Computed values

Task: estimate the PBEsol on r2SCAN+rVV10 geometries result for a polar Pca2_1 HfO$_2$(001) slab between the (110) faces of two molybdenum electrodes shorted together (8 cation planes thick, bcc Mo strained to fit the film, abrupt single-domain model, polarization counted from cubic fluorite, with 1 O added for each outermost cation at its top interface) (remark: not checked against measurements).
Answer: difference between the polarities in the two interfaces' mean electron barrier (polarized up minus down) -0.38 eV

Task: estimate the PBEsol on r2SCAN+rVV10 geometries result for a short-circuited Mo(110)/wurtzite Al$_{0.67}$Sc$_{0.33}$N(0001)/Mo(110) capacitor (8 cation planes thick, ordered alloy with zigzag chains of the rarer cation, bcc Mo strained to fit the film, single domain, with Mg in place of all the outermost cations at its top interface) (remark: not checked against measurements; an interface reacted).
Answer: difference between the polarities in the two interfaces' mean electron barrier (polarized up minus down) -0.51 eV and energy difference between the polarities (polarized up minus down) 0.81 J/m²

Task: estimate the PBEsol on r2SCAN+rVV10 geometries result for a short-circuited Ir(111)/Hf$_{0.5}$Zr$_{0.5}$O$_2$(111)/Ir(111) capacitor with the film in the ferroelectric Pca2_1 phase (6 cation planes thick, ordered alloy, fcc Ir strained to fit the film, abrupt single-domain model, polarization counted from cubic fluorite, with 1/2 H added for each outermost cation at its top interface) (remark: not checked against measurements).
Answer: difference between the polarities in the two interfaces' mean electron barrier (polarized up minus down) -0.16 eV and energy difference between the polarities (polarized up minus down) 0.01 J/m²